{"formula": "FeNi", "sg": "R-3m", "xc": "PET-OMat-S (machine-learned potential)", "formation energy [eV per atom]": -0.01}
{"formula": "In2AlGaSSe3", "sg": "P3m1", "xc": "DFT-LDA", "remark": "doubtful: it includes the strain energy of another functional's geometry", "formation energy [eV per atom]": -0.58}
{"formula": "PdPtCl4", "sg": "Pc", "xc": "DFT (PBEsol)", "formation energy [eV per atom]": -0.48}
{"formula": "Pd2MnPt3Ni2", "sg": "Cmmm", "xc": "PET-OMat-S (machine-learned potential)", "formation energy [eV per atom]": -0.14}
{"formula": "Pb2AsTaO6", "sg": "Pmm2", "xc": "DFT (PBE)", "remark": "doubtful: it includes the strain energy of another functional's geometry", "formation energy [eV per atom]": -1.69}
{"formula": "TiRuPtSi2", "sg": "I-4m2", "xc": "PET-OMat-S (machine-learned potential)", "formation energy [eV per atom]": -0.63}
{"formula": "MgSiP2", "sg": "Pna21", "xc": "DFT-LDA", "formation energy [eV per atom]": -0.41}
{"formula": "Co2NiAl6", "sg": "P-3m1", "xc": "SevenNet-0 (machine-learned potential)", "formation energy [eV per atom]": -0.45}